DFT-HSE06 gives Ti substituting for Hf (next to 2 S and 4 Se) in a sheet of Hf2Zr3S7Se3 (1 in 4) an energy of substitution of 0.9 eV.
DFT-HSE06 predicts that selenium substituting for germanium in tetragonal Zr3GeO8 (I-42m, No. 121) (1 in 4) has an energy of substitution of 5.1 eV.
MACE-MPA-0 (machine-learned potential) gives chromium substituting for titanium in L12 Pt3Ti (Pm-3m, No. 221) (1 in 8) an energy of substitution of 2.3 eV.
SevenNet-0 (machine-learned potential) predicts that phosphorus substituting for tin in tetragonal SnIn2Te (I-42d, No. 122) (1 in 8) has an energy of substitution of -0.2 eV.
DFT-PBEsol predicts that manganese substituting for molybdenum (8-fold site) in tetragonal Mo4Ta (I4/mmm, No. 139) (1 in 20) has an energy of substitution of 0.8 eV.
DFT-r2SCAN gives bismuth substituting for yttrium (site 2 of 2) in monoclinic SnY3Te2 (C2/m, No. 12) (1 in 15) an energy of substitution of 2.8 eV.
SevenNet-l3i5 (machine-learned potential) gives hafnium substituting for yttrium (site 4 of 4) in orthorhombic ordered YSc0.75In0.25N2 (Imm2, No. 44) (1 in 8) an energy of substitution of -0.7 eV.
DFT-r2SCAN gives Ni substituting for Pd in PdBiSe (P213) (1 in 8) an energy of substitution of 0.5 eV.
BEEF-vdW gives arsenic substituting for platinum in cubic Cu3Pt (Pm-3m, No. 221) (1 in 8) (remark: doubtful: it includes the strain energy of another functional's geometry) an energy of substitution of 0.5 eV.
BEEF-vdW predicts that cobalt substituting for platinum (site 1 of 3) in monoclinic Pt2BaP3 (P21/c, No. 14) (1 in 8) (remark: doubtful: it includes the strain energy of another functional's geometry) has an energy of substitution of 1.4 eV.
mBEEF predicts that W substituting for Ta in Ta2Nb2Mn (I4/mmm) (1 in 10) (remark: doubtful: it includes the strain energy of another functional's geometry) has an energy of substitution of 0.3 eV.
r2SCAN+SOC predicts that Ca substituting for Mg (next to 1 Mg, 9 Ni, 3 Rh and 3 Y) in Mg3YRhNi7 (Cm) (1 in 9) (remark: doubtful: it includes the strain energy of another functional's geometry) has an energy of substitution of 0.1 eV.
PET-OMAD-S (machine-learned potential) predicts that sulfur substituting for boron (next to 2 B) in orthorhombic RhW3B3 (Cmcm, No. 63) (1 in 18) has an energy of substitution of 3.3 eV.
DFT (LDA) gives tellurium substituting for arsenic in monoclinic InAsS (P21/m, No. 11) (1 in 8) (remark: doubtful: it includes the strain energy of another functional's geometry) an energy of substitution of 0.1 eV.
r2SCAN+D3(BJ)-ATM+SOC gives Au substituting for Zn in Ba3Pd4Zn4 (I-42m) (1 in 12) (remark: doubtful: it includes the strain energy of another functional's geometry) an energy of substitution of -0.3 eV.
DFT-PBEsol predicts that oxygen substituting for nitrogen (site 2 of 6) in trigonal MoW4TaN6 (P3m1, No. 156) (1 in 24) has an energy of substitution of -1.6 eV.
DFT-HSE06 gives tin substituting for germanium in hexagonal Hf2GeSb (P63/mmc, No. 194) (1 in 8) an energy of substitution of 1.3 eV.
r2SCAN+D3(BJ) predicts that iodine substituting for selenium (3-fold site) in orthorhombic antimony(III) selenide (1 in 24) has an energy of substitution of 0.4 eV.
r2SCAN+SOC predicts that lead substituting for tin in tetragonal Bi2SnY4 (I-42d, No. 122) (1 in 4) (remark: doubtful: it includes the strain energy of another functional's geometry) has an energy of substitution of 0.3 eV.
N12 predicts that nitrogen substituting for oxygen (5-fold site) in monoclinic NbCrSr2O6 (C2/m, No. 12) (1 in 18) (remark: not the ground state; doubtful: it includes the strain energy of another functional's geometry) has an energy of substitution of 4.2 eV.
DFT-HSE06 gives sodium substituting for molybdenum in β-Mn-type Al2Mo3C (1 in 12) an energy of substitution of 2.1 eV.
r2SCAN+D3(BJ)-ATM gives chlorine substituting for tellurium (site 2 of 2) in triclinic ordered GaTe0.25Se0.625S0.125 (P1, No. 1) (1 in 4) (remark: doubtful: it includes the strain energy of another functional's geometry) an energy of substitution of 0.0 eV.
DFT-r2SCAN predicts that Ti substituting for Rh in L12 TaRh3 (Pm-3m) (1 in 24) has an energy of substitution of 0.1 eV.
MACE-MPA-0 (machine-learned potential) gives molybdenum substituting for zirconium (site 3 of 3) in orthorhombic ordered Hf0.5Zr1.5CN (Pmm2, No. 25) (1 in 12) an energy of substitution of 2.0 eV.
DFT-HSE06 predicts that mercury substituting for gallium (next to 2 Ca, 8 Ga and 2 Ir) in orthorhombic Ga4IrCa (Pmma, No. 51) (1 in 16) has an energy of substitution of 0.6 eV.
DFT-r2SCAN gives aluminum substituting for tin in stannite copper cadmium tin selenide (1 in 4) an energy of substitution of -1.3 eV.
PET-MAD-S 1.6 (machine-learned potential) predicts that H substituting for F in ScF3 (Pm-3m) (1 in 24) has an energy of substitution of 5.5 eV.
rMS-RPBEl gives indium substituting for silicon in tetragonal ZnNb4Si (P4/mcc, No. 124) (1 in 4) (remark: doubtful: it includes the strain energy of another functional's geometry) an energy of substitution of 3.1 eV.
vdW-DF2 gives tin substituting for germanium in cubic Cr3Ge (Pm-3n, No. 223) (1 in 8) (remark: doubtful: it includes the strain energy of another functional's geometry) an energy of substitution of 1.7 eV.
SevenNet-0 (machine-learned potential) gives scandium substituting for barium (site 1 of 3) in trigonal Ta4Ba5O15 (P-3m1, No. 164) (1 in 5) an energy of substitution of 1.3 eV.
DFT-HSE06 gives gallium substituting for aluminum (site 4 of 5) in tetragonal Al7AgLa2 (P4mm, No. 99) (1 in 28) an energy of substitution of -0.1 eV.
DFT-HSE06 gives iridium substituting for tungsten in monoclinic tungsten diarsenide (C2/m, No. 12) (1 in 12) an energy of substitution of 0.3 eV.